{"compound": "BeZnSTe", "space_group": "Cm", "system": "-1.6% biaxial strain in the (001) plane", "method": "MACE-MPA-0 (machine-learned potential)", "volume per atom [Å³ per atom]": 21}
{"compound": "monoclinic YPbCo3O7", "space_group": "Cm", "method": "PBE+U", "volume per atom [Å³ per atom]": 14}